DFT results

ZrFeNiSi2 in #119, neutral missing iron atom (v_Fe), 25-atom host supercell
functional: r²SCAN
density of states within about 0.4 eV of the Fermi level: 0.494 states/eV per atom

(001)-oriented Al5Se8 surface in #216, 10.4 Å thick layer
functional: LDA
density of states within about 0.2 eV of the Fermi level: 0.283 states/eV per atom

TiNbO4 in #109
functional: r²SCAN
density of states within about 0.4 eV of the Fermi level: 0.583 states/eV per atom

(001)-oriented AuCuIn surface in #139, 20.4 Å thick layer
functional: r²SCAN+SOC
remark: doubtful: it includes the strain energy of another functional's geometry
surface energy: 0.79 J/m2

(101)-oriented Ta4CoSi surface in #124, 5.8 Å thick layer
functional: GGA-PBEsol
surface energy: 3.00 J/m2

Sn2Te3 in #166, neutral missing tellurium atom (v_Te) (3-fold site), Sn-rich case, periodic cell with 35 atoms
functional: LDA
remark: doubtful: it includes the strain energy of another functional's geometry
formation energy: 0.71 eV

A15 V3Au, scandium dopant on a vanadium site (Sc_V), 1 of 24 replaced
functional: GGA-PBEsol
substitution energy: -0.13 eV

GeSiCSn in #8
functional: optB86b-vdW
density of states within about 0.4 eV of the Fermi level: 0.058 states/eV per atom

MgCd4O5 in #87
functional: MACE-MPA-0 (machine-learned potential)
lowest optical phonon at the zone centre (negative if imaginary): 81.31 cm⁻¹

(010)-oriented TaNbNi surface in #70, 8.4 Å thick layer
functional: HSE
density of states within about 0.2 eV of the Fermi level: 0.659 states/eV per atom

Mo2P3 in #187, neutral phosphorus self-interstitial (P_i), 35-atom host supercell
functional: GGA-PBEsol
density of states within about 0.4 eV of the Fermi level: 0.355 states/eV per atom

Zr3Au2Al in #227, zinc dopant on a gold site (Zn_Au), 1 of 8 replaced
functional: WC
remark: doubtful: it includes the strain energy of another functional's geometry
substitution energy: 0.53 eV

Sn3S4Te2 in C2/m
functional: rVV10
volume: 27.7 Å³/atom

KNa2SbCl6 in #146, magnesium dopant on a sodium site (Mg_Na) (site 1 of 2), 1 of 8 replaced
functional: GGA-PBEsol
substitution energy: 1.11 eV

(100)-oriented Co3Pd surface in #139, 3.6 Å thick layer
functional: HISS
remark: doubtful: the result may owe much to the strain of another method's geometry
work function: 4.52 eV

SrNiSi2, (11-20) slab, thickness: approx. 10 Å, indexing: ordered cell
functional: GGA-PBEsol
remark: doubtful
density of states within about 0.2 eV of the Fermi level: 0.502 states/eV per atom

SrZnGa in Imm2, neutral Sr vacancy (16-fold site), 24-atom cell, from the pure elements
functional: HSE
remark: doubtful: it includes the strain energy of another functional's geometry
formation energy: 2.08 eV

sodium strontium orthoborate in #14, neutral missing strontium atom (v_Sr), 48-atom cell, chemical potentials of the pure elements
functional: r²SCAN
formation energy: 8.99 eV

(101)-oriented Cr8Rh surface in #139, 10.8 Å thick layer
functional: GGA-PBEsol
work function: 4.13 eV

SrCa5Ir2O12 in #1
functional: LDA
net magnetic moment: 0.00 μB/atom

Ca5NbN4F2 in #38, bismuth dopant on a niobium site (Bi_Nb), 1 of 4 replaced
functional: HSE
remark: doubtful: the cells may differ in a second way, such as a distortion that only some of them made, so their differences needn't come from the stated change
density of states within about 0.4 eV of the Fermi level: 0.108 states/eV per atom

BaPdAgSb2 in Cmme
functional: GGA-PBEsol
density of states within about 0.4 eV of the Fermi level: 0.363 states/eV per atom

Au4Cu in #12, neutral missing copper atom (v_Cu), 30-atom host supercell
functional: r²SCAN
density of states within about 0.4 eV of the Fermi level: 0.276 states/eV per atom

CaCu6Sb4 in #143, neutral missing copper atom (v_Cu) (10-fold site), 33-atom cell, chemical potentials of the pure elements
functional: LDA
remark: doubtful: it includes the strain energy of another functional's geometry
formation energy: 0.34 eV

Sc6Ga2O in #225, neutral antisite scandium on the gallium sublattice (Sc_Ga), 36-atom cell, chemical potentials of the pure elements
functional: GGA-PBEsol
formation energy: 2.20 eV

Ba2Ga3Ge in #191
functional: MACE-MPA-0 (machine-learned potential)
volume: 28.4 Å³/atom

LiZnCdGaSe4 in I-4
functional: r²SCAN
volume: 24.5 Å³/atom

Sn2HgBi2 in P-1, (100) surface, 8.8 Å film
functional: LDA
remark: doubtful: it includes the strain energy of another functional's geometry
surface energy: 0.57 J/m2

TaVMo6 in P4/mmm, neutral V-on-Mo antisite (site 2 of 3), 32-atom cell, from the pure elements
functional: HSE
remark: doubtful: it includes the strain energy of another functional's geometry
formation energy: -0.10 eV

(110)-oriented In2GeS surface in #122, 8.5 Å thick layer
functional: r²SCAN
theoretical smallest direct gap: 1.119 eV

Ca5Ge3 in #140, neutral germanium self-interstitial (Ge_i), Ge-rich case, periodic cell with 32 atoms
functional: optB88-vdW
remark: doubtful: it includes the strain energy of another functional's geometry
formation energy: 0.61 eV

IrRh3Cu3 in #176, neutral missing iridium atom (v_Ir), 28-atom host supercell
functional: r²SCAN+D3(BJ)-ATM
density of states within about 0.4 eV of the Fermi level: 1.013 states/eV per atom